First-principles data

- CaEuV2O8 in I-4m2, #119: r²SCAN computed insulating-spin bandgap 3.88 eV
- Li2ZrN2 in P-3m1: r2SCAN shifted to the HSE06 gap n_∞ 2.53, high-frequency relative permittivity 6.40, refractive index at 589 nm 2.69, long-wavelength Δn 0.276, birefringence at 589 nm 0.343, Abbe number (ν_d) 12
- Lu3NbO7 in P-1, #2: r²SCAN elastic stiffness constant C11 315 GPa, elastic stiffness constant C12 123 GPa, elastic stiffness constant C13 122 GPa, elastic stiffness constant C22 263 GPa, elastic stiffness constant C23 99.2 GPa, elastic stiffness constant C33 295 GPa
- CaLa6Zn5 in Cmmm, #65: r²SCAN DOS at the Fermi level 0.85 per eV per atom